First-principles data

Task: estimate the PET-OMat-S (machine-learned potential) result for ordered Ga0.6Al0.4P0.6Sb0.4 in Imm2, orthorhombic.
Answer: elastic Debye temperature 346.2 K

Task: estimate the hybrid DFT (HSE06) result for HfNb3 in P4/mmm.
Answer: elastic Debye temperature 214.3 K